Calculated properties

[r2SCAN] crystalline InGaZnO₄ (R3m) at a substitutional I doping level of 1.4×10²¹/cm³ (O-site fraction 2.78%), crystal with Ga and Zn in separate layers, periodic array of neutral dopants, site beside 1 Ga and 3 Zn, at the undoped r2SCAN lattice (remark: not checked against measurements): mean lattice strain Δa/a on cell relaxation = 1.139 %, c-axis lattice strain upon cell relaxation = 2.094 %, eigenstrain perpendicular to the c axis = 0.661 %, linear lattice strain per unit dopant concentration = 8.36 Å3, calculated strain-induced band-gap shift (dopant lattice strain only) = -0.156 eV
[r2SCAN+rVV10] Mo-site-doped 2H-MoSe₂ (P63/mmc) with an atomic ratio V/(Mo + V) of 4.17% (6.7×10²⁰ cm⁻³), layered bulk, ordered array of neutral dopants, undoped r2SCAN+rVV10 cell (remark: not checked against measurements; rough, as the carriers share unlike valleys): mean lattice strain Δa/a on cell relaxation = -0.154 %, c-axis lattice strain upon cell relaxation = -0.764 %, eigenstrain perpendicular to the c axis = 0.151 %, linear lattice strain per unit dopant concentration = -2.28 Å3, calculated strain-induced band-gap shift (dopant lattice strain only) = -0.041 eV
[r2SCAN] InSb (F-43m) with Mg on 6.25% of the In sites (9.0×10²⁰ cm⁻³), periodic array of neutral dopants, at the undoped r2SCAN+rVV10 lattice (remark: not checked against measurements): mean lattice strain Δa/a on cell relaxation = -0.137 %, linear lattice strain per unit dopant concentration = -1.52 Å3, calculated strain-induced band-gap shift (dopant lattice strain only) = 0.025 eV
[r2SCAN] BAs (F-43m) with Ge on 1.56% of the B sites (5.7×10²⁰ cm⁻³), periodic array of neutral dopants, at the undoped r2SCAN lattice (remark: not checked against measurements): mean lattice strain Δa/a on cell relaxation = 0.295 %, linear lattice strain per unit dopant concentration = 5.17 Å3, calculated strain-induced band-gap shift (dopant lattice strain only) = 0.009 eV
[r2SCAN] substitutionally Ge-doped MgZnO₂ (Pmc21), Ge_Mg on 3.12% of the Mg sites, 6.6×10²⁰ cm⁻³, long-range-ordered alloy, regularly spaced neutral dopants, constrained to the pristine r2SCAN cell (remark: not checked against measurements): mean lattice strain Δa/a on cell relaxation = 0.111 %, linear strain along a after variable-cell relaxation = -0.082 %, fractional change in lattice parameter b upon cell relaxation = -0.068 %, c-axis lattice strain upon cell relaxation = 0.484 %, linear lattice strain per unit dopant concentration = 1.68 Å3, calculated strain-induced band-gap shift (dopant lattice strain only) = -0.018 eV
[r2SCAN] BP (F-43m) with a substitutional tellurium concentration of 1.3×10²¹ cm⁻³ (3.12% of the phosphorus sublattice), periodic dopants in charge state q = 0, undoped lattice parameters from r2SCAN (remark: not checked against measurements): mean lattice strain Δa/a on cell relaxation = 0.482 %, linear lattice strain per unit dopant concentration = 3.60 Å3, calculated strain-induced band-gap shift (dopant lattice strain only) = 0.020 eV
[r2SCAN] I-doped wurtzite CdSe (P6₃mc) with I on 1.39% of the Se sites (2.4×10²⁰ cm⁻³), neutral dopants in a periodic supercell, undoped r2SCAN+rVV10 lattice parameters (remark: not checked against measurements): mean lattice strain Δa/a on cell relaxation = 0.209 %, c-axis lattice strain upon cell relaxation = 0.263 %, eigenstrain perpendicular to the c axis = 0.183 %, linear lattice strain per unit dopant concentration = 8.57 Å3, calculated strain-induced band-gap shift (dopant lattice strain only) = -0.016 eV
[r2SCAN] bulk InP (F-43m) in which 1.56% of the indium sites are occupied by scandium (impurity density 3.1×10²⁰ cm⁻³), neutral dopants in a periodic supercell, undoped r2SCAN+rVV10 lattice parameters (remark: not checked against measurements): mean lattice strain Δa/a on cell relaxation = 0.013 %, linear lattice strain per unit dopant concentration = 0.42 Å3, calculated strain-induced band-gap shift (dopant lattice strain only) = -0.002 eV